rev-vdW-DF2//r²SCAN+rVV10 run on amorphous Al2O3 with 7.2 OH per nm², FC6H4NH2 adsorbed, 1.11 nm² cell (remark: not checked against measurements; one patch of a glass that a learned potential made; the slab has a lower form) finished: non-dissociative adsorption energy (negative if bound) = -1.30 eV
r²SCAN+rVV10 run on amorphous HfO2 with 6.7 OH per nm², after replacing 3.3 OH per nm² by F, 1.20 nm² cell (remark: a rebuilt layer, which a real surface needn't reach; from a provisional projection; one patch of a glass that a learned potential made) finished: F-Hf ICOHP (avg.), added F attached to 1 Hf = -6.49 eV, avg. F-Hf bond order from ICOBI, added F on 1 Hf = 0.73
LAK on r²SCAN geometries run on amorphous InGaZnO4 (cooled at 270 K/ps), 24 In atoms, defect-free, quenched sample 1 (remark: such values missed their lab check, which had only other elements; a learned potential made the glass) finished: mean absolute ¹¹⁵In NQCC (C_Q) over all In nuclei = 195 MHz, average absolute ¹¹⁵In NQCC (C_Q) across the 11 sites bonded to 5 O atoms = 202 MHz, average absolute ¹¹⁵In NQCC (C_Q) across the 12 sites bonded to 6 O atoms = 188 MHz
rev-vdW-DF2//r²SCAN+rVV10 run on bare Ru(0001), reaction RuO4 → RuO3* + O* at a full inhibitor layer of pyridine (bound by pyridine → pyridine*; 2.5 per nm²), 1.57 nm² cell (remark: not checked against measurements; an unconfirmed saddle; its electronic state is in doubt; other bonds change too) finished: transition-state level, with the zero of energy at the separated reactants = -2.56 eV, change in transition-state energy on inhibition, inhibited minus uninhibited, most favourable site on each surface = 1.97 eV
transition-state theory on rev-vdW-DF2//r²SCAN+rVV10 run on bare C54-TiSi2(001) slab, reaction MoOF4 → MoF4* + O* (with further changes of bonds), A = 1.57 nm², P = 10 Pa (remark: this method missed its lab check on sticking probabilities; a higher saddle may lie on the way; a lower path may exist; a lower, reacted state exists; a structure isn't fully relaxed; its electronic state is in doubt; other bonds change too; the slab has a lower form; with estimated vibrations) finished: log10 of the site-normalized net reaction rate in s⁻¹ at 150 °C, with competing channels neglected = 4.3, log10 of the site-normalized net reaction rate in s⁻¹ at 250 °C, with competing channels neglected = 4.2, log10 of the site-normalized net reaction rate in s⁻¹ at 350 °C, with competing channels neglected = 4.2, log10 of the site-normalized net reaction rate in s⁻¹ at 450 °C, with competing channels neglected = 4.2
r2SCAN run on oxygen vacancy near the a-Al2O3/a-InGaZnO4 interface, in the amorphous Al2O3, 1.4 Å away from interface 2 (remark: one site in one model; shallow levels aren't counted; a nearby site is lower; a lower state of another sort isn't counted; a lower structure may be missing) finished: stable charge state across the a-InGaZnO4 band gap = 2 e
r2SCAN run on rhombohedral LiMo6S8 (space group R-3, #148), crystal structure from r2SCAN finished: ballistic conductance per unit area across the (0001) plane = 0.255 ×10¹⁵ S/m², ballistic conductance per unit area across the (10-10) plane = 0.213 ×10¹⁵ S/m², ballistic conductance per unit area across the (11-20) plane = 0.212 ×10¹⁵ S/m², ballistic conductance per unit area across the (10-11) plane = 0.223 ×10¹⁵ S/m²
LAK run on monoclinic NbRh (space group P2/m, #10) (remark: not checked against measurements; the lattice has imaginary phonons at 295 K in one or more functionals) finished: ballistic conductance per unit area across the (001) plane = 0.745 ×10¹⁵ S/m², ballistic conductance per unit area across the (100) plane = 1.00 ×10¹⁵ S/m², ballistic conductance per unit area across the (010) plane = 1.02 ×10¹⁵ S/m², ballistic conductance per unit area across the (110) plane = 1.07 ×10¹⁵ S/m², ballistic conductance per unit area across the (101) plane = 0.881 ×10¹⁵ S/m², ballistic conductance per unit area across the (011) plane = 1.00 ×10¹⁵ S/m²
ωB97X-D3(BJ) run on gas-phase reaction Si(OCH3)3(CH2CH2CH3) + Si(O)(OSiH3)3 → Si(OCH3)3(CH2CHCH3) + Si(OH)(OSiH3)3, second reactant: a molecular model of a non-bridging oxygen, which is an Si-O radical; surface modeled: silica finished: reacting C-H bond length in reactant 1 = 1.10 angstrom, MBO of the reacting C–H bond in reactant 1 = 0.95, q_Hirshfeld(C) at the reaction site in the first reactant = -0.07 e
r²SCAN+rVV10//rev-vdW-DF2 run on Mo(110) with adsorbed HCOOH (remark: the same calculation in rev-vdW-DF2 missed its lab check on binding energies) finished: harmonic free energy of adsorption at 10 Pa and 200 °C = -0.61 eV, harmonic free energy of adsorption at 10 Pa and 300 °C = -0.34 eV, harmonic free energy of adsorption at 10 Pa and 400 °C = -0.07 eV
r²SCAN with semicore states run on amorphous In-Ga-Zn oxide (In:Ga:Zn = 4:1:1), O atom (bonded to 3 In and 1 Ga at 1.92 to 2.44 Å), defect-free, quenched sample 2 (remark: such values missed their lab check; a learned potential made the glass) finished: ¹⁷O quadrupolar coupling constant C_Q = -1.98 MHz
rev-vdW-DF2 run on reaction Ir(EtCp)(chd)* → Ir(cyclo[C(CHCH3)CHCHCHCH])(chd)* + H* on Ir(211) precovered with 7.7 O per nm², 1.82 nm² cell, chd: 1,3-cyclohexadiene (remark: this method missed its lab check on clean surfaces' barriers; DFT didn't follow the whole path; it binds differently on the clean surface; the clean surface's value is doubtful) finished: coverage-induced shift of the transition-state energy from its clean-surface value, both relative to the gas phase = 3.35 eV
r2SCAN run on a-Ga-Zn-O with an Ga:Zn atomic ratio of 1:1 (remark: a learned potential made the glass; not checked against measurements) finished: average effective electron mass = 0.270 m_0
PBEsol run on Al0.75Sc0.25N in the NaCl (B1) structure containing 8.33% yttrium on the metal sites, stress-free, Al32Sc12Y4N48 SQS supercell, one configuration (remark: the same calculation in r2SCAN+rVV10 missed its lab check) finished: energy above the wurtzite phase = 102.4 meV per formula unit
HSE06 run on diamond cubic Si (space group Fd-3m), interstitial Re, in its lowest form at each charge finished: relaxation volume ΔV_rel of the 0 charge state = 0.1 Å³, slope of the defect formation energy versus biaxial strain in the (001) plane (tensile positive) for charge state 0 = -1 meV/%, strain coefficient of the formation energy for uniaxial stress along [110], tension positive, charge state q = 0 = 0 meV/%
PBEsol run on tetragonal Ta3B2 (space group P4/mbm, #127), crystal structure from r2SCAN finished: ballistic conductance per unit area across the (001) plane = 0.630 ×10¹⁵ S/m², ballistic conductance per unit area across the (100) plane = 0.467 ×10¹⁵ S/m², ballistic conductance per unit area across the (110) plane = 0.454 ×10¹⁵ S/m², ballistic conductance per unit area across the (101) plane = 0.580 ×10¹⁵ S/m², ballistic conductance per unit area across the (111) plane = 0.552 ×10¹⁵ S/m²
HSE06 run on anatase TiO2, Cu atom occupying a Ti lattice site, net charge +2, electron spin 5/2, roughly Cs local symmetry (remark: a lower, rearranged state exists) finished: combined contribution of all copper atoms to the net spin magnetisation = 1.08 electrons, combined contribution of all oxygen atoms to the net spin magnetisation = 4.04 electrons, combined contribution of all titanium atoms to the net spin magnetisation = -0.12 electrons
B3LYP-D4/C-PCM run on the second transition state in the aqueous cleavage of the Si-O bond of Si(OH)3-OHf(OH)3 (a cluster model of a silicate of Hf) by H3PO4, 3 further explicit waters, etchant at 1 mol/L, associative path; at this point: Si-O breaks finished: length of the Si–O bond to the leaving group = 2.263 angstrom, modulus of the imaginary frequency ωi = 131 cm-1
a collision-limit estimate on PBE0-D3(BJ) run on gas-phase reaction TeH(hmds) → TeH + hmds, hmds: bis(trimethylsilyl)amido (remark: not checked against measurements; spin-orbit coupling is treated only roughly) finished: log10 of an upper bound on the high-pressure rate constant in s⁻¹ at 200 °C = -6.0, log10 of an upper bound on the high-pressure rate constant in s⁻¹ at 300 °C = -1.7, log10 of an upper bound on the high-pressure rate constant in s⁻¹ at 400 °C = 1.3
r2SCAN run on cubic HfN (space group Fm-3m, #225), Mn_Hf at the (111) CTB with a cation twin plane (remark: not checked against measurements) finished: E_seg at the site nearest the fault plane, negative for binding = 0.623 eV, segregation energy at the lowest-energy site near the fault (negative = bound) = 0.022 eV, Δγ per 1% of sites (dilute random solution estimate) = 11.0 mJ/m²
optB88-vdW//rev-vdW-DF2 run on the reaction cyclo[CH(SiI2)CHCHCHCH]* → cyclo[CH(SiI)CHCHCHCH]* + I* on Ru/Si-terminated CsCl-type RuSi(110) (remark: the same calculation in rev-vdW-DF2 missed its lab check) finished: energy barrier for the surface reaction from the adsorbed initial state = 0.25 eV
r²SCAN-D4/SMD//B3LYP-D4 with no outer waters run on aqueous equilibrium [WO3(OH)]⁻ + C2H4O2 + H2O ⇌ [WO2(C2H3O2)(OH)2(H2O)]⁻, ligand, in any protonation state: acetate (remark: not checked against measurements, and ωB97M-V/SMD's mean absolute error on binding constants is 8.1 log units) finished: logarithm of the equilibrium constant (log_10 K) at 25 °C = 0.6
RPBE ΔSCF on r²SCAN+rVV10 geometries run on bare CoSi2(111), ending in a Si-Co-Si trilayer, F atom (bonded to C) of intact adsorbed CF, coverage 0.91 per nm² (remark: not checked against measurements; at best metastable, as a reacted form is lower; a bond of the surface opens) finished: F 1s core-level shift (CLS) from F bound to H in gas-phase HF after conversion to the vacuum scale by adding the adsorbate-free surface's work function = -4.38 eV
r²SCAN on r²SCAN+rVV10 geometries run on pristine β-Si3N4(0001), surface Si atom (bonded to 3 N, and to Cl of the adsorbate; 0.4 Å below the adsorbate-free surface's top heavy atom; one of 3 alike) beside intact adsorbed BCl3, areal coverage of 0.67 per square nanometer (remark: the surface is metastable, as it has a lower form; at best metastable, as a reacted form is lower) finished: ground-state q_Bader(Si) = 2.94 e, final-state Bader charge of Si, including the core-hole charge = 2.69 e
r²SCAN+rVV10 run on (La, P) co-doped TiO2 in the α-PbO2 structure (1 La and 1 P on Ti sites per 8 f.u.), lowest-energy configuration found, zero stress, space group P1 (remark: not checked against measurements; the α-PbO2-type cell is probably only metastable; the α-PbO2-type cell is partly reconstructed; the α-PbO2-type cell's phonons weren't tested) finished: average length of the bonds to titanium = 1.886 angstrom, effective CN of Ti atoms = 4.7, average length of the bonds to lanthanum = 2.486 angstrom, effective CN of La atoms = 6.3, average length of the bonds to phosphorus = 1.538 angstrom, effective CN of P atoms = 4
RPBE + transition-state theory with a kT/h prefactor run on Si4O5N2 on Si(001), Si dangling bond (backed by three Si, a centre of the Pb family) near the interface, 0.9 Å into the Si from interface 1, total charge 0, reaction: Si-H + HF → Si-F + H2 (remark: one path at one site in one model; not checked against measurements) finished: common logarithm of the zero-point-corrected back-reaction rate in s⁻¹ at 125 °C = -9.3, common logarithm of the zero-point-corrected back-reaction rate in s⁻¹ at 400 °C = 0.0
LDA on r²SCAN geometries run on cubic ZnSe (space group F-43m, #216), APB on (110), after a lateral shift from the ideal structure (remark: not checked against measurements) finished: fault energy per unit area = 1817 mJ/m²
r²SCAN molecular dynamics run on bare Pt(111) slab, one impact of a neutral 4 eV Xe atom, at peak projectile force in an impact at 45° to the surface normal on a slab at 0 K, incoming line at perpendicular distances of 0.44 and 1.89 Å from two uppermost Pt atoms (remark: one trajectory, not a mean) finished: force F exerted on the projectile = 4.3 eV/Å, distance between the projectile and the nearest Pt atom = 2.41 angstrom, signed depth of the projectile from the uppermost host atom (positive downward) = -2.02 angstrom, E_kin,proj = 2.03 eV
r²SCAN+rVV10 run on an adatom of C on free-standing monolayer 2H-WSe2 (remark: the same atoms are lower as another defect; such values missed their lab check) finished: (-/0) CTL above the VBM = 1.80 eV, (-/0) CTL below the CBM = -0.10 eV, vacuum-referenced (0/-1) charge transition level = -3.54 eV
transition-state theory on rev-vdW-DF2//r²SCAN+rVV10 run on α-quartz SiO2(0001) with a geminal silanol density of 9.7 nm⁻², etch step (*O)2SiF2 + CHF3(g) → (*O)SiF3 + *OCHF2 (CHF3 breaking the Si-O back bond), A_cell = 1.44 nm² (remark: r2SCAN+rVV10 missed its lab check on barriers) finished: log10 of the rate of passage through the TS in s⁻¹ per free site from the gas-phase reactant at 1 Torr and 25 °C = -43.4, log10 of the rate of passage through the TS in s⁻¹ per free site from the gas-phase reactant at 1 Torr and 250 °C = -24.7, log10 of the rate of passage through the TS in s⁻¹ per free site from the gas-phase reactant at 1 Torr and 600 °C = -14.5, log base 10 of the per-second reaction rate constant of the adsorbed species at 25 °C = -37.3, log base 10 of the per-second reaction rate constant of the adsorbed species at 250 °C = -17.0, log base 10 of the per-second reaction rate constant of the adsorbed species at 600 °C = -6.1
LDA run on Mg/Zr co-substituted wurtzite AlN with cation-site fractions of 8.33% Mg and 8.33% Zr, (0001) thin film under -2% biaxial strain, one quasirandom Al40Mg4Zr4N48 supercell (remark: not checked against measurements) finished: static relative permittivity εr normal to c at constant strain = 8.76, low-frequency dielectric constant for E ∥ c, clamped cell = 11.02
ωB97X-D3(BJ) run on gaseous CrS⁻, sextet, anion of: chromium monosulfide finished: vibrational zero-point energy = 0.029 eV, harmonic wave number ν̃_harm = 462 cm-1